tetragonal NaLi$_{3}$Ga$_{4}$S$_{8}$ (P$\bar{4}$, No. 81) was studied in DFT (LDA) (remark: doubtful: it includes the strain energy of another functional's geometry), where its energy of mixing from NaGaS2 and LiGaS2 in the I-42d structure equals 14.18 meV/atom.
tetragonal Na$_{3}$LiGa$_{4}$S$_{8}$ (P$\bar{4}$, No. 81) was studied in DFT (LDA) (remark: doubtful: it includes the strain energy of another functional's geometry), where its energy of mixing from NaGaS2 and LiGaS2 in the I-42d structure equals 12.75 meV/atom.